Computed values

Crystal  System  Theory  Remark  ΔE_B(Zn 1s, initial state) with respect to the pristine-film Zn average [eV]  Initial-state ΔBE(Zn 1s) vs. the same atom without the defect [eV]
amorphous oxide of Ga and Zn in the atomic ratio 1:2  Zn atom (bonded to 4 O; 2.48 Å from the defect) at interstitial H (charge +1; as a hydroxyl; nearest metals Zn at 2.5 Å, Zn at 2.7 Å, Zn at 2.8 Å, Ga at 2.8 Å and Ga at 3.1 Å)  DFT (r2SCAN)  not checked against measurements; a learned potential made the glass; includes a lasting rearrangement of the glass; without the cell's charged background, about 0.2 eV higher per unit of positive charge; with the core hole its sign may differ  -0.18  -0.14